{"compound": "Al3Pt2", "space_group": "P-3m1", "system": "+0.5% uniaxial strain along [0001]", "method": "PBEsol", "basal-plane resistivity due to electron-phonon scattering at 300 K [micro-ohm cm]": 5.321, "phonon-limited resistivity along the c axis at 300 K [micro-ohm cm]": 9.510, "λ_ep": 0.169, "electron mean free path (EMFP) at 300 K [nm]": 29.31}
{"compound": "CsInSe2", "space_group": "I4/mcm", "method": "PBEsol", "Debye temperature derived from elastic moduli [K]": 153.8}
{"compound": "ordered In0.5Al0.5P", "space_group": "P3m1", "system": "-3% biaxial strain in the (0001) plane", "method": "SCAN", "volume [A^3/atom]": 22}
{"compound": "RuC2", "space_group": "Pmmn", "method": "PBEsol", "Poisson's ratio (Voigt–Reuss–Hill average)": 0.294, "polycrystalline longitudinal sound velocity [km/s]": 6.302, "shear sound speed (polycrystalline) [km/s]": 3.406, "Debye temperature derived from elastic moduli [K]": 539.2}